Relaxed structures from a DFT study of Se on Ge's site at the perfect screw dislocation in Ge (Fd-3m)

They can include metastable forms and reference structures, such as a clean host or a free molecule. Learned potentials proposed many of the starting structures, and made any amorphous part.

The defect in the dipole's cell (Ge575Se), relaxed in r2SCAN:
576
Lattice="21.2816 -19.7002 2.0054 20.7081 19.7002 -2.014 0 0 16.0607" pbc="T T T"
Ge 30.179 10.26 -1.015
Ge 27.843 9.496 -0.79
Ge 13.869 6.903 -0.654
Ge 13.874 9.361 -0.712
Ge 25.495 6.299 -0.635
Ge 16.19 10.209 -0.58
Ge 23.174 10.299 -0.585
Ge 25.491 13.595 -0.614
Ge 18.552 6.145 -0.495
Ge 20.864 6.995 -0.497
Ge 20.857 9.454 -0.532
Ge 16.188 12.67 -0.54
Ge 23.168 12.758 -0.523
Ge 18.502 13.513 -0.471
Ge 18.582 3.688 -0.356
Ge 18.477 15.971 -0.332
Ge 20.783 16.826 -0.314
Ge 20.714 19.281 -0.056
Ge 16.452 0.382 -0.035
Ge 40.805 0.406 0.004
Ge 14.195 -0.475 0.051
Ge 5.838 0.472 0.087
Ge 30.069 0.578 0.314
Ge 25.767 -3.656 0.428
Ge 14.123 -2.937 0.376
Ge 5.714 2.919 0.378
Ge 36.066 3.627 0.394
Ge 33.749 2.758 0.513
Ge 8.048 3.666 0.635
Ge 11.833 -6.293 0.745
Ge 11.843 -3.874 0.668
Ge 8.048 6.144 0.743
Ge 28.04 -2.743 0.758
Ge 30.467 -6.985 0.914
Ge 31.357 6.977 0.862
Ge 31.362 9.438 0.941
Ge 30.47 -9.45 0.975
Ge 10.365 9.408 1.034
Ge 9.479 -6.981 1.078
Ge 10.364 6.943 1.104
Ge 28.999 6.297 1.19
Ge 32.778 -6.168 1.255
Ge 29.009 3.875 1.253
Ge 12.7 10.19 1.251
Ge 26.68 10.297 1.272
Ge 26.678 12.765 1.34
Ge 32.774 -3.689 1.374
Ge 7.068 -2.773 1.438
Ge 12.754 2.797 1.408
Ge 26.627 3.215 1.401
Ge 15.051 6.108 1.402
Ge 24.35 7.034 1.426
Ge 17.362 9.407 1.443
Ge 24.349 9.491 1.407
Ge 15.072 3.647 1.549
Ge 22.036 6.186 1.519
Ge 17.37 6.948 1.488
Ge 19.678 10.251 1.479
Ge 19.669 12.709 1.529
Ge 15.013 13.486 1.457
Ge 21.982 13.553 1.513
Ge 4.753 -3.637 1.56
Ge 35.104 -2.936 1.606
Ge 10.758 -0.567 1.676
Se 26.573 0.754 1.731
Ge 19.754 2.866 1.687
Ge 22.055 3.727 1.652
Ge 21.95 16.009 1.662
Ge 34.964 -0.488 1.887
Ge 24.331 -0.389 1.946
Ge 17.545 -0.451 2.035
Ge 2.289 0.44 1.988
Ge 12.976 0.37 1.966
Ge 19.844 0.413 1.976
Ge 37.287 0.375 1.988
Ge 6.976 -0.34 2.117
Ge 20.034 -16.839 2.273
Ge 22.341 -15.985 2.298
Ge 22.285 -3.658 2.323
Ge 17.603 -2.907 2.282
Ge 22.318 -13.527 2.436
Ge 19.975 -6.984 2.447
Ge 15.295 -3.753 2.385
Ge 24.637 -2.843 2.404
Ge 37.247 2.824 2.352
Ge 4.542 3.737 2.392
Ge 17.656 -12.76 2.475
Ge 24.633 -12.69 2.518
Ge 17.654 -10.296 2.529
Ge 19.975 -9.449 2.489
Ge 15.308 -6.21 2.525
Ge 22.297 -6.132 2.467
Ge 15.333 -13.605 2.564
Ge 24.634 -10.231 2.556
Ge 10.63 -2.892 2.614
Ge 32.505 3.609 2.638
Ge 12.99 -9.494 2.731
Ge 26.953 -9.394 2.704
Ge 12.994 -7.044 2.74
Ge 26.965 -6.939 2.653
Ge 29.335 -3.728 2.847
Ge 9.201 3.005 2.77
Ge 32.529 6.087 2.791
Ge 29.31 -6.181 2.876
Ge 29.95 0.509 2.952
Ge 30.179 10.267 3.008
Ge 9.105 0.595 3.052
Ge 8.304 -6.127 3.159
Ge 30.147 2.93 3.191
Ge 11.551 6.109 3.184
Ge 33.983 -7.056 3.257
Ge 8.319 -3.653 3.282
Ge 11.554 3.639 3.321
Ge 27.85 7.026 3.267
Ge 13.866 9.397 3.311
Ge 27.847 9.486 3.258
Ge 31.634 -2.926 3.423
Ge 25.526 6.216 3.424
Ge 13.874 6.931 3.37
Ge 16.19 10.218 3.437
Ge 23.17 10.288 3.433
Ge 25.485 13.582 3.39
Ge 18.544 6.137 3.518
Ge 20.859 6.986 3.52
Ge 20.853 9.445 3.482
Ge 16.181 12.677 3.475
Ge 23.165 12.747 3.491
Ge 18.495 13.522 3.546
Ge 36.286 -3.755 3.605
Ge 3.546 -2.835 3.63
Ge 16.263 2.82 3.615
Ge 25.531 3.752 3.55
Ge 38.59 -2.909 3.699
Ge 27.838 -0.729 3.715
Ge 23.226 2.911 3.679
Ge 18.573 3.677 3.659
Ge 18.471 15.981 3.689
Ge 20.776 16.831 3.707
Ge 38.527 -0.452 3.936
Ge 3.378 -0.391 3.985
Ge 21.029 -0.418 4.001
Ge 16.314 0.374 3.987
Ge 33.925 0.357 4.018
Ge 40.829 0.404 3.989
Ge 23.323 0.462 3.996
Ge 20.69 19.284 3.987
Ge 13.995 -0.489 4.1
Ge 5.637 0.458 4.069
Ge 23.518 -16.808 4.278
Ge 18.854 -16.028 4.316
Ge 18.775 -3.728 4.305
Ge 21.083 -2.873 4.289
Ge 31.698 -0.58 4.304
Ge 18.797 -6.188 4.445
Ge 14.119 -2.937 4.39
Ge 5.712 2.92 4.395
Ge 36.048 3.64 4.42
Ge 18.829 -13.568 4.461
Ge 25.806 -13.507 4.529
Ge 21.146 -12.723 4.454
Ge 21.141 -10.263 4.5
Ge 23.46 -9.425 4.548
Ge 16.481 -7.03 4.519
Ge 23.463 -6.963 4.502
Ge 25.835 -3.676 4.494
Ge 14.153 -12.799 4.619
Ge 16.479 -9.492 4.552
Ge 25.785 -6.137 4.616
Ge 11.785 -3.687 4.644
Ge 33.724 2.791 4.554
Ge 28.13 -12.697 4.708
Ge 14.162 -10.339 4.688
Ge 28.134 -10.241 4.73
Ge 11.787 -6.166 4.747
Ge 7.992 3.854 4.693
Ge 28.186 -2.914 4.798
Ge 8.002 6.273 4.777
Ge 31.353 6.942 4.868
Ge 30.47 -9.478 5
Ge 30.481 -7.026 4.952
Ge 31.356 9.411 4.951
Ge 9.471 -6.966 5.105
Ge 10.36 6.953 5.12
Ge 10.372 9.409 5.062
Ge 29.038 6.137 5.221
Ge 32.831 -6.31 5.26
Ge 32.863 -3.89 5.348
Ge 29.03 3.654 5.314
Ge 12.699 10.201 5.302
Ge 26.661 10.318 5.286
Ge 7.077 -2.816 5.42
Ge 15.049 6.092 5.416
Ge 24.349 7.015 5.444
Ge 24.346 9.476 5.42
Ge 26.66 12.774 5.359
Ge 12.764 2.76 5.457
Ge 26.723 2.83 5.52
Ge 22.032 6.179 5.533
Ge 17.368 6.941 5.505
Ge 17.362 9.404 5.458
Ge 19.68 10.25 5.492
Ge 19.672 12.71 5.541
Ge 15.019 13.485 5.485
Ge 21.989 13.558 5.524
Ge 4.757 -3.659 5.562
Ge 35.127 -2.943 5.623
Ge 15.08 3.624 5.569
Ge 9.073 0.547 5.694
Ge 19.751 2.863 5.699
Ge 22.055 3.721 5.67
Ge 21.96 16.017 5.674
Ge 26.876 0.354 5.761
Ge 35.17 -0.479 5.925
Ge 17.55 -0.455 5.993
Ge 6.856 -0.389 5.982
Ge 24.539 -0.404 6.008
Ge 19.836 0.408 5.956
Ge 37.43 0.375 6.005
Ge 12.857 0.325 6.129
Ge 2.284 0.437 6.056
Ge 20.04 -16.844 6.282
Ge 22.347 -15.996 6.308
Ge 22.258 -3.696 6.332
Ge 17.596 -2.91 6.286
Ge 22.323 -13.537 6.449
Ge 15.29 -3.761 6.402
Ge 24.571 -2.854 6.386
Ge 37.265 2.819 6.352
Ge 4.538 3.736 6.405
Ge 17.651 -12.758 6.493
Ge 24.639 -12.699 6.534
Ge 17.649 -10.298 6.546
Ge 19.968 -9.457 6.506
Ge 19.963 -6.998 6.465
Ge 15.306 -6.219 6.53
Ge 22.279 -6.155 6.479
Ge 15.332 -13.599 6.59
Ge 24.633 -10.243 6.572
Ge 9.202 2.869 6.638
Ge 12.979 -9.5 6.714
Ge 26.961 -9.441 6.718
Ge 12.983 -7.039 6.702
Ge 26.962 -6.982 6.668
Ge 32.499 3.63 6.694
Ge 29.358 -3.813 6.832
Ge 10.632 -3.022 6.778
Ge 32.52 6.106 6.817
Ge 29.307 -6.244 6.923
Ge 31.707 -0.641 6.949
Ge 30.174 10.248 7.016
Ge 10.729 -0.614 7.064
Ge 8.282 -6.126 7.184
Ge 11.53 6.103 7.198
Ge 27.835 7.023 7.224
Ge 27.839 9.476 7.24
Ge 33.984 -7.043 7.328
Ge 8.28 -3.657 7.33
Ge 31.666 -3.054 7.284
Ge 30.189 2.86 7.347
Ge 11.513 3.63 7.308
Ge 13.874 9.358 7.324
Ge 25.529 6.168 7.422
Ge 13.868 6.9 7.38
Ge 23.175 10.293 7.444
Ge 25.49 13.594 7.416
Ge 25.544 3.698 7.522
Ge 18.553 6.143 7.534
Ge 20.866 6.99 7.535
Ge 20.857 9.45 7.498
Ge 16.189 10.209 7.453
Ge 16.188 12.669 7.493
Ge 23.167 12.755 7.506
Ge 36.289 -3.758 7.625
Ge 3.567 -2.838 7.636
Ge 16.281 2.827 7.64
Ge 18.501 13.515 7.561
Ge 38.588 -2.906 7.73
Ge 23.229 2.885 7.685
Ge 18.584 3.685 7.675
Ge 18.478 15.973 7.703
Ge 20.782 16.832 7.718
Ge 33.835 0.308 7.879
Ge 23.28 0.429 7.938
Ge 38.524 -0.453 8.003
Ge 3.517 -0.39 8.008
Ge 20.983 -0.426 8.001
Ge 27.85 -0.42 7.971
Ge 16.456 0.38 7.99
Ge 40.806 0.409 8.032
Ge 20.712 19.285 7.974
Ge 14.197 -0.476 8.077
Ge 5.837 0.471 8.118
Ge 23.512 -16.806 8.303
Ge 18.862 -16.021 8.324
Ge 18.762 -3.728 8.318
Ge 21.069 -2.879 8.295
Ge 30.053 0.535 8.302
Ge 14.121 -2.939 8.404
Ge 5.713 2.919 8.409
Ge 36.064 3.62 8.423
Ge 18.835 -13.565 8.471
Ge 21.15 -12.722 8.464
Ge 21.143 -10.264 8.512
Ge 16.469 -7.032 8.536
Ge 23.456 -6.964 8.512
Ge 18.785 -6.188 8.459
Ge 25.769 -3.671 8.46
Ge 33.749 2.749 8.54
Ge 25.808 -13.507 8.554
Ge 14.144 -12.778 8.638
Ge 16.473 -9.491 8.569
Ge 23.461 -9.424 8.561
Ge 25.778 -6.133 8.619
Ge 28.094 -2.837 8.635
Ge 14.145 -10.309 8.702
Ge 11.842 -3.878 8.697
Ge 8.048 3.664 8.669
Ge 28.123 -12.678 8.779
Ge 28.131 -10.227 8.782
Ge 11.831 -6.298 8.774
Ge 8.048 6.142 8.779
Ge 31.35 6.968 8.894
Ge 30.476 -9.484 9.035
Ge 30.486 -7.032 8.984
Ge 31.36 9.43 8.972
Ge 9.476 -6.99 9.108
Ge 10.366 9.403 9.09
Ge 28.996 6.273 9.22
Ge 10.364 6.938 9.151
Ge 32.79 -6.187 9.293
Ge 28.983 3.852 9.291
Ge 12.702 10.186 9.289
Ge 26.679 10.292 9.298
Ge 32.8 -3.707 9.407
Ge 12.754 2.794 9.439
Ge 15.052 6.106 9.433
Ge 24.358 7.01 9.436
Ge 24.352 9.473 9.425
Ge 26.678 12.76 9.368
Ge 7.068 -2.774 9.468
Ge 22.041 6.173 9.545
Ge 17.369 6.947 9.516
Ge 17.363 9.406 9.473
Ge 19.677 10.253 9.506
Ge 15.015 13.483 9.493
Ge 21.98 13.56 9.537
Ge 4.752 -3.638 9.591
Ge 35.122 -2.942 9.643
Ge 26.705 2.906 9.55
Ge 15.07 3.644 9.579
Ge 19.669 12.711 9.559
Ge 10.76 -0.569 9.705
Ge 19.758 2.859 9.715
Ge 22.063 3.712 9.674
Ge 21.95 16.015 9.691
Ge 34.98 -0.491 9.912
Ge 26.636 0.44 9.895
Ge 24.377 -0.404 10.007
Ge 2.288 0.442 10.019
Ge 12.979 0.367 9.995
Ge 19.839 0.405 9.999
Ge 37.297 0.375 10.017
Ge 17.541 -0.454 10.062
Ge 6.976 -0.341 10.147
Ge 20.034 -16.837 10.301
Ge 22.341 -15.983 10.327
Ge 22.244 -3.7 10.341
Ge 17.6 -2.911 10.31
Ge 15.292 -3.756 10.415
Ge 24.551 -2.848 10.39
Ge 37.253 2.825 10.379
Ge 4.542 3.742 10.422
Ge 22.319 -13.525 10.467
Ge 17.653 -12.766 10.505
Ge 24.634 -12.686 10.549
Ge 19.966 -9.462 10.519
Ge 19.958 -7.002 10.476
Ge 22.273 -6.158 10.491
Ge 15.331 -13.61 10.593
Ge 17.648 -10.305 10.559
Ge 24.635 -10.225 10.587
Ge 15.305 -6.213 10.554
Ge 10.632 -2.894 10.644
Ge 26.953 -9.384 10.736
Ge 26.961 -6.925 10.678
Ge 32.544 3.638 10.675
Ge 12.987 -9.498 10.761
Ge 12.992 -7.047 10.77
Ge 29.308 -3.652 10.79
Ge 9.203 3.002 10.801
Ge 32.544 6.108 10.82
Ge 29.298 -6.129 10.893
Ge 30.09 0.588 10.946
Ge 30.179 10.269 11.037
Ge 9.107 0.592 11.082
Ge 8.303 -6.13 11.187
Ge 30.191 3 11.216
Ge 11.556 6.1 11.219
Ge 33.986 -7.06 11.298
Ge 8.32 -3.655 11.311
Ge 27.844 7.026 11.288
Ge 13.869 9.395 11.346
Ge 27.847 9.485 11.285
Ge 31.624 -2.901 11.42
Ge 11.556 3.632 11.354
Ge 25.517 6.219 11.444
Ge 13.876 6.929 11.402
Ge 23.166 10.299 11.441
Ge 25.487 13.583 11.416
Ge 25.526 3.762 11.534
Ge 18.543 6.136 11.544
Ge 20.857 6.988 11.538
Ge 20.853 9.447 11.507
Ge 16.192 10.216 11.469
Ge 16.183 12.675 11.509
Ge 23.164 12.754 11.51
Ge 36.285 -3.758 11.646
Ge 16.26 2.818 11.643
Ge 18.496 13.522 11.578
Ge 38.589 -2.908 11.736
Ge 3.547 -2.833 11.66
Ge 23.229 2.9 11.704
Ge 18.568 3.676 11.68
Ge 18.472 15.982 11.722
Ge 20.777 16.832 11.738
Ge 27.958 -0.348 11.874
Ge 38.528 -0.45 11.971
Ge 3.378 -0.389 12.015
Ge 21.001 -0.42 12.038
Ge 16.313 0.372 12.016
Ge 23.279 0.445 11.99
Ge 33.958 0.368 12.046
Ge 40.83 0.406 12.022
Ge 20.69 19.285 12.019
Ge 13.995 -0.492 12.131
Ge 5.638 0.46 12.099
Ge 23.518 -16.805 12.308
Ge 18.858 -16.026 12.346
Ge 18.77 -3.73 12.336
Ge 21.075 -2.874 12.313
Ge 31.741 -0.57 12.334
Ge 14.12 -2.939 12.421
Ge 5.712 2.922 12.425
Ge 18.831 -13.565 12.491
Ge 21.149 -12.719 12.485
Ge 21.143 -10.257 12.53
Ge 23.46 -6.951 12.528
Ge 18.795 -6.189 12.476
Ge 25.755 -3.636 12.472
Ge 36.066 3.647 12.451
Ge 25.807 -13.501 12.56
Ge 14.165 -12.788 12.649
Ge 16.481 -9.488 12.582
Ge 23.463 -9.415 12.578
Ge 16.48 -7.029 12.55
Ge 25.78 -6.106 12.637
Ge 28.067 -2.762 12.646
Ge 33.749 2.8 12.587
Ge 28.13 -12.688 12.739
Ge 14.166 -10.332 12.719
Ge 11.786 -3.687 12.675
Ge 7.993 3.856 12.722
Ge 28.132 -10.23 12.761
Ge 11.787 -6.166 12.777
Ge 8.004 6.275 12.805
Ge 31.361 6.957 12.897
Ge 30.455 -9.433 13.033
Ge 30.457 -6.961 12.984
Ge 31.36 9.423 12.981
Ge 9.471 -6.965 13.135
Ge 10.359 6.961 13.142
Ge 10.368 9.422 13.079
Ge 29.043 6.163 13.246
Ge 32.821 -6.295 13.288
Ge 29.045 3.686 13.343
Ge 12.695 10.211 13.328
Ge 26.662 10.325 13.311
Ge 32.819 -3.875 13.376
Ge 7.079 -2.815 13.448
Ge 15.052 6.09 13.446
Ge 24.324 7.068 13.433
Ge 24.335 9.514 13.433
Ge 26.662 12.779 13.388
Ge 12.767 2.755 13.487
Ge 26.696 2.971 13.543
Ge 17.37 6.94 13.533
Ge 17.365 9.403 13.488
Ge 19.683 10.249 13.52
Ge 15.014 13.488 13.513
Ge 4.76 -3.657 13.59
Ge 15.081 3.623 13.598
Ge 22.024 6.193 13.554
Ge 19.675 12.71 13.57
Ge 21.991 13.556 13.552
Ge 35.101 -2.939 13.651
Ge 9.075 0.548 13.723
Ge 19.739 2.868 13.722
Ge 22.036 3.734 13.672
Ge 21.963 16.016 13.702
Ge 26.786 0.533 13.858
Ge 17.54 -0.455 14.03
Ge 35.171 -0.476 13.964
Ge 6.858 -0.388 14.011
Ge 24.501 -0.388 14
Ge 19.82 0.413 13.987
Ge 37.432 0.377 14.042
Ge 2.285 0.438 14.087
Ge 12.859 0.323 14.161
Ge 20.042 -16.841 14.314
Ge 22.349 -15.991 14.339
Ge 17.599 -2.908 14.319
Ge 15.293 -3.758 14.435
Ge 22.253 -3.682 14.362
Ge 24.566 -2.832 14.42
Ge 37.271 2.822 14.387
Ge 4.539 3.739 14.435
Ge 22.326 -13.531 14.481
Ge 17.658 -12.752 14.524
Ge 19.972 -9.45 14.538
Ge 19.968 -6.99 14.496
Ge 22.285 -6.144 14.511
Ge 15.339 -13.593 14.621
Ge 24.642 -12.688 14.564
Ge 17.654 -10.292 14.576
Ge 24.636 -10.228 14.603
Ge 15.308 -6.216 14.562
Ge 12.984 -9.493 14.745
Ge 26.963 -9.415 14.744
Ge 12.985 -7.033 14.734
Ge 26.958 -6.947 14.687
Ge 9.203 2.87 14.667
Ge 32.515 3.643 14.718
Ge 10.633 -3.021 14.808
Ge 32.527 6.117 14.844
Ge 29.265 -6.093 14.924
Ge 29.235 -3.594 14.855
Ge 31.696 -0.616 14.979
Ge 10.73 -0.613 15.095
Ge 8.283 -6.122 15.213
Ge 11.532 6.104 15.219
Ge 31.618 -3.022 15.308
Ge 11.515 3.631 15.333
Ge 27.838 7.048 15.252
Ge 33.976 -7.032 15.357
Ge 8.281 -3.654 15.36
Ge 30.204 2.88 15.369
Ge 25.452 3.868 15.459
Ge 36.274 -3.755 15.651
Ge 3.569 -2.838 15.665
Ge 16.28 2.828 15.672
Ge 23.196 2.932 15.698
Ge 38.579 -2.907 15.757
Ge 33.83 0.324 15.912
Ge 23.273 0.473 15.929
Ge 38.521 -0.454 16.039
Ge 3.519 -0.39 16.037
Ge 20.979 -0.412 16.033
Ge 27.857 -0.355 15.955
Ge 23.512 -16.804 16.334
Ge 21.083 -2.864 16.334
Ge 18.868 -16.019 16.358
Ge 18.773 -3.719 16.353
Ge 18.839 -13.561 16.503
Ge 21.153 -12.717 16.496
Ge 21.147 -10.257 16.543
Ge 23.463 -6.952 16.546
Ge 18.793 -6.179 16.492
Ge 25.81 -13.503 16.583
Ge 16.479 -9.484 16.6
Ge 23.464 -9.414 16.594
Ge 16.475 -7.024 16.568
Ge 14.151 -12.77 16.669
Ge 14.151 -10.302 16.732
Ge 25.786 -6.123 16.654
Ge 28.125 -12.67 16.804
Ge 28.131 -10.218 16.804
